Simulation summary

DD-r²SCAN gives O-site N paired with the H interstitial in c-indium(III) oxide (overall spin moment 0 μB when the defect charge is +2, 1 μB when it is +1, metastable arrangement when it is +2) (remark: one charge is never the lowest (negative U); a lower electronic state was found; one vibration describes it poorly; the host also self-traps holes; from an extrapolated curve; such barriers missed their lab check, and real ones can be far lower) a ΔE_b for h⁺ capture (Marcus), initial charge state +1 of 0.22 eV.

HISS predicts that an O antisite on the N site in sinoite (disilicon dinitride oxide) (overall spin moment 0 μB when the defect charge is -1, 1 μB when it is -2, metastable arrangement when it is -2) (remark: one charge is never the lowest (negative U); from an extrapolated curve; such barriers missed their lab check, and real ones can be far lower) has a Marcus barrier height for electron trapping at the defect with charge -1 of 0.39 eV.

HISS predicts that Mg-site Sc in magnesium oxide (net magnetization 0 μB (q = +1), 1 μB (q = 0)) (remark: the carrier changes its orbital on the way; such barriers missed their lab check, and real ones can be far lower) has a Marcus barrier height for electron trapping at the defect with charge +1 of 0.03 eV.

DD-r²SCAN predicts that Si-site B paired with a Si antisite on the N site in beta-silicon nitride (P63/m) (N site type: 3 × Si at mean 1.73 Å, spin polarization 0 μB at q = 0 and 1 μB at q = -1) (remark: the same atoms are lower as another defect; one charge is never the lowest (negative U); other motions may carry the capture; such barriers missed their lab check, and real ones can be far lower) has a ΔE_b for h⁺ capture (Marcus), initial charge state -1 of 2.10 eV.

DD-r²SCAN predicts that C-site Cl paired with the F interstitial in 4H-silicon carbide (at the h site of C, total magnetic moment 0 μ_B for q = 0 and 1 μ_B for q = -1, metastable configuration for q = 0) (remark: a lower electronic state was found; the carrier changes its orbital on the way; such barriers missed their lab check, and real ones can be far lower) has a Marcus barrier height for electron trapping at the defect with charge 0 of 0.00 eV and a ΔE_b for h⁺ capture (Marcus), initial charge state -1 of 2.50 eV.

hybrid DFT (HSE06) predicts that O-site S in β-gallium(III) oxide (O site with Ga coordination number 3 and average bond distance 1.91 Å, supercell moment 0 μB for charge +4, 1 μB for charge +3, metastable atomic arrangement for charge +4) (remark: it has rearranged away from the named sites; the same atoms are lower as another defect; a lower electronic state was found; one charge is never the lowest (negative U); one vibration describes it poorly; the host also self-traps holes; from an extrapolated curve; such barriers missed their lab check, and real ones can be far lower) has a ΔE_b for h⁺ capture (Marcus), initial charge state +3 of 0.09 eV.

hybrid DFT (HSE06) gives Y-site Co in cubic yttria (Y site with O coordination number 6 and average bond distance 2.28 Å, supercell moment 3 μB for charge -1, 2 μB for charge -2, metastable atomic arrangement for charge -1) (remark: a real capture probably passes through an excited state; one vibration describes it poorly; the host also self-traps holes; such barriers missed their lab check, and real ones can be far lower) a ΔE_b for h⁺ capture (Marcus), initial charge state -2 of 1.94 eV.

HISS gives Sn on Ga's site next to Zn on Ga's site in InGaZnO4 (P2/m) (with its cations ordered, net spin 1 μB at charge +1 and 0 μB at charge 0) (remark: from an extrapolated curve; such barriers missed their lab check, and real ones can be far lower) a Marcus barrier height for electron trapping at the defect with charge +1 of 0.86 eV, a classical activation energy for hole capture at charge 0, from the CC diagram of 0.05 eV and a ΔE_b for h⁺ capture (Marcus), initial charge state 0 of 0.06 eV.

hybrid DFT (HSE06) predicts that Zn on Al's site next to interstitial H in alpha-Al2O3 (R-3c) (net spin 2 μB at charge +2 and 1 μB at charge +1) (remark: it has rearranged away from the named sites; one vibration describes it poorly; from an extrapolated curve; such barriers missed their lab check, and real ones can be far lower) has a ΔE_b for h⁺ capture (Marcus), initial charge state +1 of 0.16 eV.

DD-r²SCAN predicts that W-site Ti in 2H-tungsten diselenide (net magnetization 0 μB (q = 0), 1 μB (q = -1)) (remark: the spin is unsure; such barriers missed their lab check, and real ones can be far lower) has a ΔE_b for h⁺ capture (Marcus), initial charge state -1 of 1.31 eV.

DD-r²SCAN gives F on O's site next to Ti on Hf's site in monoclinic HfO2 (P21/c) (on the O site with 3 Hf neighbours at a mean 2.08 Å, net spin 1 μB at charge 0 and 2 μB at charge -1) (remark: such barriers missed their lab check, and real ones can be far lower) a Marcus barrier height for electron trapping at the defect with charge 0 of 0.02 eV.

HISS predicts that Bi on Ge's site next to S on Ge's site in diamond-cubic Ge (Fd-3m) (net spin 1 μB at charge 0 and 0 μB at charge -1) (remark: it has rearranged away from the named sites; one charge is never the lowest (negative U); from an extrapolated curve; such barriers missed their lab check, and real ones can be far lower) has a Marcus barrier height for electron trapping at the defect with charge 0 of 0.03 eV and a ΔE_b for h⁺ capture (Marcus), initial charge state -1 of 0.25 eV.

DFT (r2SCAN) predicts that the N interstitial in monoclinic zirconium dioxide (overall spin moment 0 μB when the defect charge is +5, 1 μB when it is +4, metastable arrangement when it is +5) (remark: one charge is never the lowest (negative U); an unsure charge correction; one charge would lose its carrier to a band; the carrier changes its orbital on the way; the host also self-traps holes; from an extrapolated curve; such barriers missed their lab check, and real ones can be far lower) has a ΔE_b for h⁺ capture (Marcus), initial charge state +4 of 0.52 eV.

DFT (r2SCAN) gives Cd on Ti's site in tetragonal SrTiO3 (I4/mcm) (net spin 1 μB at charge +1 and 0 μB at charge 0, in a metastable form at charge 0) (remark: one charge would lose its carrier to a band; depends on the cell's size; may include a distortion of the host itself; from an extrapolated curve; such barriers missed their lab check, and real ones can be far lower) a Marcus barrier height for electron trapping at the defect with charge +1 of 0.67 eV, a classical activation energy for hole capture at charge 0, from the CC diagram of 0.18 eV and a ΔE_b for h⁺ capture (Marcus), initial charge state 0 of 0.21 eV.

hybrid DFT (HSE06) predicts that N on O's site in alpha-quartz GeO2 (P3121) (net spin 2 μB at charge +1 and 1 μB at charge 0) (remark: the same atoms are lower as another defect; such barriers missed their lab check, and real ones can be far lower) has a Marcus barrier height for electron trapping at the defect with charge +1 of 1.09 eV and a ΔE_b for h⁺ capture (Marcus), initial charge state 0 of 0.00 eV.

DD-r²SCAN gives Ga-site Al paired with a missing N atom in gallium nitride (net magnetization 0 μB (q = +3), 1 μB (q = +2)) (remark: one charge is never the lowest (negative U); the pair isn't bound at some charges; such barriers missed their lab check, and real ones can be far lower) a Marcus barrier height for electron trapping at the defect with charge +3 of 0.89 eV, a classical activation energy for hole capture at charge +2, from the CC diagram of 0.00 eV and a ΔE_b for h⁺ capture (Marcus), initial charge state +2 of 0.01 eV.

HISS gives a missing Hf atom in HZO (Pc) (overall spin moment 0 μB when the defect charge is -2, 1 μB when it is -3, metastable arrangement when it is -3) (remark: a lower electronic state was found; one charge is never the lowest (negative U); one vibration describes it poorly; the host also self-traps holes; from an extrapolated curve; such barriers missed their lab check, and real ones can be far lower) a ΔE_b for h⁺ capture (Marcus), initial charge state -3 of 0.16 eV.

DD-r²SCAN predicts that substitutional Al paired with substitutional In in silicon (net magnetization 0 μB (q = 0), 1 μB (q = -1)) (remark: such barriers missed their lab check, and real ones can be far lower) has a Marcus barrier height for electron trapping at the defect with charge 0 of 0.21 eV and a ΔE_b for h⁺ capture (Marcus), initial charge state -1 of 0.17 eV.

DFT (r2SCAN) predicts that Ti-site Os in rutile titanium dioxide (net magnetization 1 μB (q = +3), 2 μB (q = +2)) (remark: depends on the cell's size; the host also self-traps holes; such barriers missed their lab check, and real ones can be far lower) has a ΔE_b for h⁺ capture (Marcus), initial charge state +2 of 0.01 eV.

DFT (r2SCAN) predicts that Hf-site Sb in zircon-type hafnium silicate (net magnetization 0 μB (q = -3), 1 μB (q = -4)) (remark: one charge is never the lowest (negative U); from an extrapolated curve; such barriers missed their lab check, and real ones can be far lower) has a Marcus barrier height for electron trapping at the defect with charge -3 of 0.24 eV.

DD-r²SCAN gives a Se antisite on the Zn site in zinc selenide (net magnetization 0 μB (q = +2), 1 μB (q = +1)) (remark: a lower electronic state was found; the carrier changes its orbital on the way; such barriers missed their lab check, and real ones can be far lower) a Marcus barrier height for electron trapping at the defect with charge +2 of 0.86 eV, a classical activation energy for hole capture at charge +1, from the CC diagram of 0.09 eV and a ΔE_b for h⁺ capture (Marcus), initial charge state +1 of 0.09 eV.

DFT (r2SCAN) predicts that Si-site Zr paired with an O interstitial in α-quartz silica (overall spin moment 1 μB when the defect charge is -1, 0 μB when it is -2, metastable arrangement when it is -1) (remark: other motions may carry the capture; such barriers missed their lab check, and real ones can be far lower) has a ΔE_b for h⁺ capture (Marcus), initial charge state -2 of 0.39 eV.

DD-r²SCAN gives B on C's site next to interstitial H in C (Fd-3m) (net spin 0 μB at charge 0 and 1 μB at charge -1) (remark: the pair isn't bound at some charges; one vibration describes it poorly; from an extrapolated curve; such barriers missed their lab check, and real ones can be far lower) a Marcus barrier height for electron trapping at the defect with charge 0 of 0.08 eV.

DFT (r2SCAN) predicts that a vacancy of Sb in zinc-blende GaSb (F-43m) (net spin 1 μB at charge 0 and 0 μB at charge -1) (remark: one charge is never the lowest (negative U); the same atoms are lower as another defect; one vibration describes it poorly; from an extrapolated curve; such barriers missed their lab check, and real ones can be far lower) has a Marcus barrier height for electron trapping at the defect with charge 0 of 0.01 eV, a classical activation energy for hole capture at charge -1, from the CC diagram of 0.05 eV and a ΔE_b for h⁺ capture (Marcus), initial charge state -1 of 0.02 eV.

DFT (r2SCAN) gives Ti on La's site in hexagonal La2O3 (P-3m1) (net spin 1 μB at charge 0 and 0 μB at charge -1, in a metastable form at charge 0) (remark: the spin is unsure; one vibration describes it poorly; from an extrapolated curve; such barriers missed their lab check, and real ones can be far lower) a Marcus barrier height for electron trapping at the defect with charge 0 of 0.10 eV.

DFT (r2SCAN) gives Pd on In's site in zinc-blende InP (F-43m) (net spin 3 μB at charge 0 and 2 μB at charge -1) (remark: the spin is unsure; such barriers missed their lab check, and real ones can be far lower) a Marcus barrier height for electron trapping at the defect with charge 0 of 0.20 eV and a ΔE_b for h⁺ capture (Marcus), initial charge state -1 of 0.27 eV.